First-principles data

1. ZnInAlO4 [R3m]: PBE+D3(BJ) atomic volume 11 A^3/atom